First-principles data

transition-state theory on optB88-vdW//r2SCAN+rVV10 gives the reaction Mo(C6H6)* + H2 → Mo(H2)* + C6H6 (with the co-reactant's H-H bond parted) on a-Al2O3 (7.2 OH nm⁻²) with adsorbed Mo(C6H6) formed from Mo(C6H6)2 by release of C6H6 (1.11 nm² periodic slab, gas held at 10 Pa) (remark: not checked against measurements; a higher saddle may lie on the way; a lower path may exist; a spin crossing wasn't calculated; an upper limit; one patch of a glass that a learned potential made; the precursor's own reaction is doubtful; the products lie above the transition state; the slab has a lower form) an activation energy for reaction out of the adsorbed state from the Arrhenius equation at 250 °C of 0.50 eV, a log10 k_fwd (k_fwd in s⁻¹, adsorbed reactant) at 250 °C of 8.6 and a base-10 logarithm of the reactive sticking coefficient, 250 °C of -11.3.
transition-state theory on optB88-vdW//r2SCAN+rVV10 gives the reaction [C4H9O3P]H* + Hf(NMe2)4 → [C4H9O3P]Hf(NMe2)3* + HNMe2 (Hf(NMe2)4 = tetrakis(dimethylamido)hafnium) at a full inhibitor layer of butylphosphonic acid (bound by BuPO3H2 → PC4H10O3* + ½ H2; 5.9 per nm²), less one molecule per cell, on bare Mo(110) (1.54 nm² cell, gas at 10 Pa) (remark: not checked against measurements; a structure isn't fully relaxed; from a constrained structure, not a true saddle; the reference layer relaxed to a lower form; with estimated vibrations) an activation energy for reaction out of the adsorbed state from the Arrhenius equation at 250 °C of 3.74 eV, a log10 k_fwd (k_fwd in s⁻¹, adsorbed reactant) at 250 °C of -26.9 and a base-10 logarithm of the reactive sticking coefficient, 250 °C of -39.2.
transition-state theory on rev-vdW-DF2//r2SCAN+rVV10 predicts that the reaction O-H* + HfCp(NMe2)3 → O-Hf(C5H5)(NMe2)2* + HNMe2 (HfCp(NMe2)3 = (cyclopentadienyl)tris(dimethylamido)hafnium) at a full inhibitor layer of acetic acid (bound by AcOH + OH* → C2H3O2* + H2O; 6.7 per nm²), less one molecule per cell, on amorphous HfO2 with 6.7 OH per nm² (1.19 nm² cell, gas at 10 Pa) (remark: not checked against measurements; a surface atom is drawn up, over an unknown barrier; from a constrained structure, not a true saddle; one patch of a glass that a learned potential made; the top may be a constrained point on the way into the layer; with estimated vibrations) has an activation energy for reaction out of the adsorbed state from the Arrhenius equation at 250 °C of 2.50 eV, a log10 k_fwd (k_fwd in s⁻¹, adsorbed reactant) at 250 °C of -16.0 and a base-10 logarithm of the reactive sticking coefficient, 250 °C of -29.5.
transition-state theory on rev-vdW-DF2//r2SCAN+rVV10 gives the reaction triazole → C2H2N3* + H* (by C-H scission; triazole = 1,2,4-triazole) on bare Ru(0001) (1.01 nm² cell, gas at 10 Pa) (remark: this method missed its lab check on sticking probabilities) an activation energy for reaction out of the adsorbed state from the Arrhenius equation at 250 °C of 0.28 eV, a log10 k_fwd (k_fwd in s⁻¹, adsorbed reactant) at 250 °C of 11.0, a log10(k_rev/s⁻¹) at 250 °C of 2.1 and a base-10 logarithm of the reactive sticking coefficient, 250 °C of 0.0.
transition-state theory on optB88-vdW//r2SCAN+rVV10 gives the reaction NH2* + nPrCOOH → C4H7O2* + NH3 (nPrCOOH = butanoic acid) on amorphous Si3N4 with 4.3 NH2 and 4.3 NH per nm² (1.16 nm² cell, gas at 10 Pa) (remark: r2SCAN+rVV10 missed its lab check on sticking probabilities; its edge-sharing tetrahedra may be unusually reactive; one patch of a glass that a learned potential made; the slab has a lower form) an activation energy for reaction out of the adsorbed state from the Arrhenius equation at 250 °C of 0.92 eV, a log10 k_fwd (k_fwd in s⁻¹, adsorbed reactant) at 250 °C of 4.2, a log10(k_rev/s⁻¹) at 250 °C of 6.0 and a base-10 logarithm of the reactive sticking coefficient, 250 °C of -3.3.
transition-state theory on ωB97M-V//r2SCAN+rVV10 predicts that the reaction C4H12NSi* + NH3 → C4H14N2Si + H* at a full inhibitor layer of bis(dimethylamino)dimethylsilane (bound by SiMe2(NMe2)2 + H* → SiC4H12N* + C2H7N; 0.7 per nm²) on methylated amorphous SiO2 as a model for SiOCH, with 2.8 Si–CH3 nm⁻² and 1.4 OH nm⁻² (1.45 nm² periodic slab, gas held at 10 Pa) (remark: r2SCAN+rVV10 missed its lab check on layers' densities and losses; one patch of a glass that a learned potential made; the slab may have a lower form) has an activation energy for reaction out of the adsorbed state from the Arrhenius equation at 250 °C of 1.53 eV, a log10 k_fwd (k_fwd in s⁻¹, adsorbed reactant) at 250 °C of -5.2, a log10(k_rev/s⁻¹) at 250 °C of 3.1, an Arrhenius activation energy for desorption of the gaseous product at 250 °C of 0.81 eV, a log10 of the desorption rate constant of the gaseous product in s⁻¹ at 250 °C of 10.9 and a base-10 logarithm of the reactive sticking coefficient, 250 °C of -16.8.
transition-state theory on optB88-vdW//r2SCAN+rVV10 gives the reaction Ru(EtCp)2 → C14H17Ru* + H* (by C-H scission; Ru(EtCp)2 = bis(ethylcyclopentadienyl)ruthenium) at a full inhibitor layer of trimethoxy(propyl)silane (bound by Si(nPr)(OMe)3 → SiC5H13O2* + CH2O* + ½ H2; 2.0 per nm²), less one molecule per cell, on clean W(110) (1.48 nm² periodic slab, gas held at 10 Pa) (remark: not checked against measurements; the reference layer relaxed to a lower form; with estimated vibrations) an activation energy for reaction out of the adsorbed state from the Arrhenius equation at 250 °C of 0.41 eV, a log10 k_fwd (k_fwd in s⁻¹, adsorbed reactant) at 250 °C of 9.1, a log10(k_rev/s⁻¹) at 250 °C of 4.8 and a base-10 logarithm of the reactive sticking coefficient, 250 °C of 0.0.
transition-state theory on rev-vdW-DF2//r2SCAN+rVV10 gives the reaction HfCp(NMe2)3 → C11H22HfN3* + H* (by C-H scission; HfCp(NMe2)3 = (cyclopentadienyl)tris(dimethylamido)hafnium) at a full inhibitor layer of HCOOH (bound by HCOOH → CHO2* + ½ H2; 6.7 per nm²), less one molecule per cell, on clean Cu(111) (1.48 nm² periodic slab, gas held at 10 Pa) (remark: not checked against measurements; with estimated vibrations) an activation energy for reaction out of the adsorbed state from the Arrhenius equation at 250 °C of 0.32 eV, a log10 k_fwd (k_fwd in s⁻¹, adsorbed reactant) at 250 °C of 10.0, a log10(k_rev/s⁻¹) at 250 °C of 8.0 and a base-10 logarithm of the reactive sticking coefficient, 250 °C of -1.3.
transition-state theory on rev-vdW-DF2//r2SCAN+rVV10 predicts that the reaction MoOCl4 → MoOCl3* + Cl* at a full inhibitor layer of bis(dimethylamino)dimethylsilane (bound by SiMe2(NMe2)2 → SiC4H12N* + C2H6N*; 1.1 per nm²) on bare TiN(100) surface (1.78 nm² periodic slab, gas held at 10 Pa) (remark: not checked against measurements; with estimated vibrations) has an activation energy for reaction out of the adsorbed state from the Arrhenius equation at 400 °C of 0.93 eV, a log10 k_fwd (k_fwd in s⁻¹, adsorbed reactant) at 400 °C of 6.2, a log10(k_rev/s⁻¹) at 400 °C of 12.5 and a log10 of the one-way (forward) rate per site in s⁻¹ at 400 °C, with no reverse reaction of 4.1.